DFT results

1. Cs2Ni2Cl3I3 (space group Cm), -1% uniaxial strain along [001]: GGA-PBE net magnetic moment 0.40 μB/atom
2. ordered InP0.25As0.75 (space group Amm2): PET-MAD-S 1.6 (machine-learned potential) formation energy -0.37 eV/atom